With r2SCAN, we obtain for ZnMo6S8 in P1 a ρ_calc of 5.40 g/cm3, a cohesive energy (E_coh) of 4.72 eV atom⁻¹ and a DOS(EF) of 0.587 per eV per atom.
With HSE06, we obtain for Ra2TeF2 in I4/mmm, no. 139 a calculated E_gap of 3.4 eV.
Calculations on double perovskite Cs2NaScCl6 in Fm-3m with r2SCAN+rVV10 yield a net magnetic moment μ of 0.0 μ_B/atom.
Calculations on Cu3TaTeSe2S in Cm, no. 8 with r2SCAN+rVV10 yield a ρ_calc of 6.35 g/cm3, an energy relative to competing phases of 11 meV/atom and a cohesive energy (E_coh) of 4.50 eV atom⁻¹.